DFT results

An O atom (bonded to 1 Ga and 2 Zn at 1.83 to 1.95 Å) in low-density amorphous InGaZnO4 (5.24 g/cm³) (non-defective cell, melt-quench realization 4) was studied in LAK on r2SCAN geometries (remark: such values missed their lab check; a learned potential made the glass), where its quadrupole coupling C_Q of ¹⁷O equals 4.57 MHz.